Simulation summary

amorphous 1:4:1 indium-gallium-zinc oxide, O atom (neighbours Ga at 1.91 Å (which has 5 O), Ga at 2.02 Å (4 O), In at 2.32 Å (6 O), In at 2.35 Å (6 O); 1.75 Å from the defect) at an O vacancy (charge +2; the missing O was bonded to 3 Ga; nearest metals Ga at 1.6 Å, Ga at 2.3 Å, Ga at 3.0 Å, Ga at 3.2 Å and Ga at 3.3 Å) | LAK ΔSCF on r²SCAN geometries (remark: not checked against measurements; a learned potential made the glass; includes a lasting rearrangement of the glass; without the cell's charged background, about 0.2 eV higher per unit of positive charge) | core-level O 1s binding-energy shift (relative to its element's mean in the defect-free film): 0.08 eV
amorphous 3:2:1 indium-gallium-zinc oxide, O atom (neighbours Ga at 1.81 Å (which has 4 O), Ga at 1.88 Å (5 O), In at 2.10 Å (6 O); 3.44 Å from the defect) at an O vacancy (charge 0; the missing O was bonded to 3 In and 1 Ga; nearest metals In at 1.9 Å, In at 2.1 Å, In at 2.4 Å, Ga at 2.4 Å and Ga at 3.7 Å) | r²SCAN ΔSCF (remark: not checked against measurements; a learned potential made the glass; it may ionize in a larger cell) | core-level O 1s binding-energy shift (relative to its element's mean in the defect-free film): -0.80 eV